Compound  System  Method  Remark  Initial-state chemical shift of the O 1s binding energy from its mean in the defect-free film [eV]  O 1s BE shift (initial state only, same atom, defective minus pristine) [eV]
low-density amorphous InGaZnO4 (5.53 g/cm³)  O atom (bonded to 2 In and 2 Zn; 3.74 Å from the defect) at an O vacancy holding two H (charge +2; as one H on metal and a hydroxyl; the missing O was bonded to 4 In; nearest metals In at 2.3 Å, In at 2.3 Å, In at 2.3 Å, In at 2.6 Å and Ga at 3.6 Å)  DFT (r2SCAN)  not checked against measurements; a learned potential made the glass; without the cell's charged background, about 0.2 eV higher per unit of positive charge; with the core hole its sign may differ  0.67  0.25